{"formula": "scandium oxide chloride", "sg": "Pmmn", "xc": "r²SCAN+rVV10", "layer thickness between outermost nuclei [Å]": 5.50, "layer strain when freed [%]": 0.0, "layer spacing in the crystal [Å]": 8.10, "shortest contact between layers [Å]": 3.69}
{"formula": "LaC", "sg": "C2/m", "xc": "r²SCAN+rVV10", "layer thickness between outermost nuclei [Å]": 2.79, "layer strain when freed [%]": 0.0, "layer spacing in the crystal [Å]": 6.71, "shortest contact between layers [Å]": 4.17}
{"formula": "C7H6CuN4", "sg": "Cmcm", "xc": "r²SCAN+rVV10", "layer thickness between outermost nuclei [Å]": 6.89, "layer spacing in the crystal [Å]": 5.87, "shortest contact between layers [Å]": 2.63}
{"formula": "Fe1 Nb1 Te3", "sg": "P21/m", "xc": "r²SCAN+rVV10", "layer thickness between outermost nuclei [Å]": 4.58, "layer spacing in the crystal [Å]": 6.93, "shortest contact between layers [Å]": 3.79}